Simulation summary

Al2SiO5 with an amorphous structure, reaction Al-O + H2O → Al-OH + H-O of one molecule with one Al-O bond, at one 1.87 Å bond picked as typical, with the attacked Al bonded to 5 O, and the leaving O to 4 Al at angles of 84°, 123° and 138° to the bond, in the product by r2SCAN+rVV10 (remark: a learned potential made the glass; other bonds change too) → distance between the attacked Al and the leaving O 3.07 angstrom, Al–O distance (attacked atom to the molecule's O) 1.86 angstrom, separation of the migrating hydrogen from the molecule-derived oxygen 3.25 angstrom, interatomic distance between the departing O and the migrating H 0.98 angstrom
HfAl2O5 with an amorphous structure, reaction Al-O + NH3 → Al-NH2 + H-O of one molecule with one Al-O bond, single representative site, originally r(Al–O) = 1.82 Å, 5 O on the target Al, 3 Al on the leaving O, angles to the bond 98°/132°, molecule alongside prior to reaction by r2SCAN+rVV10 (remark: a learned potential made the glass; other bonds change too) → distance between the attacked Al and the leaving O 1.83 angstrom, Al–N distance (attacked atom to the molecule's N) 2.61 angstrom, separation of the migrating hydrogen from the molecule-derived nitrogen 1.02 angstrom, interatomic distance between the departing O and the migrating H 3.03 angstrom